Computed values

crystal; case; theory; remark; quadrupole coupling C_Q of ¹⁷O [MHz]; field-gradient asymmetry η
amorphous indium gallium zinc oxide with an atomic ratio of In:Ga:Zn = 5:1:6; "O atom (bonded to 2 In and 2 Zn; 3.04 Å from the defect) at an O vacancy (charge 0; the missing O was bonded to 3 In; nearest metals In at 1.5 Å, In at 2.2 Å, In at 2.6 Å, In at 3.5 Å and Zn at 3.5 Å)"; r2SCAN; "such values missed their lab check; a learned potential made the glass; includes a lasting rearrangement of the glass; the sign means little, as η is near 1"; 2.48; 0.96